hydroxylated (101) face of α-cristobalite SiO₂ with 4.9 OH nm⁻² present as single silanols, gain peak (mostly the O-H stretch of OH bonded to Si; the higher in wavenumber of 2 such) in the infrared difference spectrum (after less before, reacting groups only, field normal to the surface, 20 cm-1 line width) of the step Zn-O-H* + HfCl4 → Zn-O-HfCl3* + HCl (earlier: ZnMe2 binds at O-H and loses Me as CH4, then H2O replaces the grafted group's Me with OH, releasing CH4), cell covering 1.6 square nanometres by r²SCAN+rVV10 (remark: not checked against measurements; the product may have lower forms) → gain in integrated IR intensity per cell, taken as that of one line of matching height 39 km/mol